First-principles data

We ran HSE06 on RhAsSe (space group P213) and found that its theoretical E_gap is 1.5 eV.